Computed values

Formula & Case & Functional & Remark & Result \\
\hline
α-cristobalite SiO2(101) with 4.9 single silanols per nm² & N atom (in C12H29HfN3; bonded to 2 C and Hf; N-C 1.38 to 1.46 Å, N-Hf 2.10 Å) of the adsorbed product of the step O-Hf(NEt2)3* + H → O-Hf(NEt2)2(NEtCHMe)* + H2 (earlier: Hf(NEt2)4 binds at O-H and loses NEt2 as HNEt2), coverage 0.61 per nm² & r2SCAN ΔSCF on r2SCAN+rVV10 geometries & not checked against measurements; the product may have lower forms & N 1s core-level shift (CLS) vs. N bonded to 2 C and Hf in gas-phase TDEAH 0.73 eV \\
dissociation of adsorbed SiH$_{3}$N(CH$_{3}$)$_{2}$ into adsorbed SiH$_{2}$N(CH$_{3}$)$_{2}$ and H on Br-covered, Si-terminated tetragonal WSi$_{2}$(112) (6.4 Br nm⁻²) & simulation cell of 1.24 nm² in the surface plane & harmonic transition-state theory on RPBE//rev-vdW-DF2 & the surface itself rearranges; the layer has a lower arrangement that the search missed; the layer rearranges into a higher form than its reference, and a lower one may exist; DFT didn't follow the whole path; may be too fast, as any rise to the separated fragments isn't counted; the reactant is unbound in this method, so this means little & log10 k$_{fwd}$ (s⁻¹) at 200 °C -15.1; log10 k$_{fwd}$ (s⁻¹) at 300 °C -10.7; log10 k$_{fwd}$ (s⁻¹) at 400 °C -7.6 \\